non-crystalline In-Ga oxide of metal composition In:Ga = 2:1, In atom (bonded to 6 O; 2.96 Å from the defect) at an O vacancy holding two H (charge 0; as two H on metals; the missing O was bonded to 1 In and 2 Ga; nearest metals Ga at 1.9 Å, Ga at 2.0 Å, In at 2.5 Å, In at 3.1 Å and In at 3.3 Å) | r2SCAN (remark: not checked against measurements; a learned potential made the glass; with the core hole its sign may differ) | In 1s BE shift (initial state only) vs. mean In BE of the defect-free film: 0.25 eV | defect-induced initial-state shift in the In 1s binding energy of the same atom: 0.07 eV
HfO₂:Gd (Pca2₁, 6.25% cation-site substitution, 1.56% of O sites vacant for charge balance), biaxially strained (0%) (111) film, single Hf₃₀Gd₂O₆₃ SQS, coherent polarization reversal by exchange of the polar and nonpolar spacer layers | r2SCAN+rVV10 (remark: 4f levels left out) | cell volume per cation at the saddle point: 33.48 Å³ | computed band gap (at the transition state): 4.21 eV
ordered Hf₀.₅Zr₀.₅O₂ (Pc), pair made of Si on the Hf site and C on the O site, polar orthorhombic phase, Hf and Zr in alternate (001) planes, charge +1, spin 1/2, on the O site with 2 Hf and 1 Zr at a mean 2.11 Å, about C1 symmetry, nucleus: Si with 3 O at 1.65 to 1.70 Å and 1 C at 1.85 Å, part of the defect, 1.85 Å from the atom with the most spin | DD-PBE0 on HSE06 geometries (remark: the isotropic part lacks core polarization) | ²⁹Si Fermi contact term: 43.5 MHz | ²⁹Si anisotropic hyperfine parameter b (with A∥ = a + 2b): -2.99 MHz
sapphire (Al₂O₃), pair made of Y on the Al site and Ge on the Al site, charge 0, spin 1/2, about C3 symmetry, nucleus: Ge with 6 O at 1.98 to 2.12 Å, part of the defect and with the most spin | PBEsol on HSE06 geometries (remark: this charge is never the stable one; the isotropic part lacks core polarization) | isotropic hyperfine coupling A_iso of the ⁷³Ge nucleus: -1480 MHz | ⁷³Ge dipolar hyperfine constant T (A∥ = a_iso + 2T): -0.27 MHz